Simulation summary

Q: What does r2SCAN+rVV10 give for C8H12F6N4O6S2Zn (P-1)?
A: The stiffness coefficient c11 is 15.0 GPa, the stiffness coefficient c12 is 4.2 GPa, the stiffness coefficient c13 is 9.5 GPa, the stiffness coefficient c22 is 24.7 GPa, the stiffness coefficient c23 is 12.1 GPa and the stiffness coefficient c33 is 25.7 GPa.